Simulation summary

At the DFT (PBEsol) level, the (100) surface plane of copper molybdate (space group Cmcm, no. 63) (8.4 Å thick) (remark: doubtful) shows a magnetic moment per atom of 0.13 μ_B/atom.
According to r2SCAN meta-GGA, the (0001) surface plane of Fe2Co3 (space group R-3m, no. 166) (10.1 Å thick) (remark: not the ground state) has a magnetic moment per atom of 2.18 μ_B/atom.
According to r2SCAN meta-GGA, the (110) surface plane of PdNi4Cu4 (space group I4/mmm, no. 139) (10.7 Å thick) has a magnetic moment per atom of 0.32 μ_B/atom.
At the vdW-DF level, K2RuBr6 (space group C2/m) shows a magnetic moment per atom of 0.22 μ_B/atom.